Computed values

## InGa₂Sb₃ (P6₃mc)
DFT (PBE) results
volume: 32.2 Å³ per atom

## Fe₂GeSi (P2₁)
MACE-MPA-0 (machine-learned potential) results
volume: 11.7 Å³ per atom